MS-PBEl predicts that CdSnAs2 [Ama2] (remark: doubtful: it includes the strain energy of another functional's geometry) has an energy relative to the I-42d order of 32.47 meV/atom.

GGA-PBEsol predicts that Ce2Pd4CuGa3 [#115] has a spin polarisation near the Fermi level of 51.05 % and a largest spin moment on one atom of 0.582 μB.

MACE-MPA-0+D3(BJ) (machine-learned potential) predicts that C12H10Br2CdN2O4 [P-1] (remark: doubtful: it relaxed to a cell whose proportions differ from the given one's by over 8%) has a bulk modulus of 20 GPa.

r²SCAN gives Ni12AlP3 [P4/mmm] (+1.6% biaxial strain in the (100) plane, other dimensions held) a mean distance to the nearest neighbour of 2.423 Å, a shortest distance from Ni to its first shell of neighbours of 2.364 Å and a longest distance from Ni to its first shell of neighbours of 2.569 Å.

r²SCAN predicts that an ultrathin sheet of ordered W0.5Mo0.5S1.5Te0.5 (biaxial strain ε_∥ = +3.2%) (remark: doubtful) has an electron affinity of 5.00 eV.

LDA gives AlIn2N2P [#156] a density of states within about 0.2 eV of the Fermi level of 0.120 states/eV per atom.

vdW-DF-cx predicts that PbHg2STe2 [#156] has a formation energy of -0.25 eV/atom.

r²SCAN predicts that Ir2Ge3 [#15] (constrained to the Co2Ge3 lattice) has a density of states within about 0.2 eV of the Fermi level of 0.222 states/eV per atom.